{"formula": "Pd13Fe", "sg": "C2/m", "xc": "DFT-r2SCAN", "magnetic moment [Bohr magnetons per atom]": 0.57}
{"formula": "Nb15Ba24TeO64", "sg": "R3m", "xc": "DFT-r2SCAN", "remark": "the magnetic order is undecided", "magnetic moment [Bohr magnetons per atom]": 0.01}
{"formula": "IrLa2O6", "sg": "P21/c", "xc": "DFT-PBEsol", "magnetic moment [Bohr magnetons per atom]": 0.00}
{"formula": "MgSiO3", "sg": "Pbcn", "xc": "DFT-r2SCAN", "magnetic moment [Bohr magnetons per atom]": 0.00}
{"formula": "Ca3SnTe4", "sg": "P4/mmm", "xc": "DFT-PBEsol", "magnetic moment [Bohr magnetons per atom]": 0.00}
{"formula": "La15Cu16InO48", "sg": "R3", "xc": "r²SCAN+U", "magnetic moment [Bohr magnetons per atom]": 0.00}
{"formula": "HfPt15Se16", "sg": "Fmm2", "xc": "DFT-r2SCAN", "magnetic moment [Bohr magnetons per atom]": 0.00}
{"formula": "Ga3PdMg2", "sg": "Cm", "xc": "DFT-r2SCAN", "magnetic moment [Bohr magnetons per atom]": 0.00}